gaseous V(SH)3⁻, quartet, anion of: tris(sulfanyl)vanadium | ωB97X-D3(BJ) | V(center)–S(ligand) distance 2.369 angstrom | θ_min(S–V–S) 119 degrees | max. bond angle S-V-S 121 degrees
gaseous VS, name: vanadium monosulfide | ωB97X-D3(BJ) | distance between V and S 2.033 angstrom